Calculated properties

* Y₂Ru₃Si₅ in P4/mnc: r2SCAN 4d orbital population per Y atom (occupied states) 2.3, DOS-weighted average of E − EF over occupied Y 4d states -2.87 eV, 4d orbital population per Ru atom (occupied states) 7.5, DOS-weighted average of E − EF over occupied Ru 4d states -2.92 eV, 3p orbital population per Si atom (occupied states) 2.7, DOS-weighted average of E − EF over occupied Si 3p states -3.94 eV